Computed values

## N₂H₄* → NH₂NH* + H* on EtCp-precovered Ru(0001) (1.9 EtCp/nm²), surface cell area 1.59 nm²
RPBE//rev-vdW-DF2 results
remark: the clean surface's cell may differ in width
transition-state energy relative to that on the clean surface, both referenced to the gas phase: 1.01 eV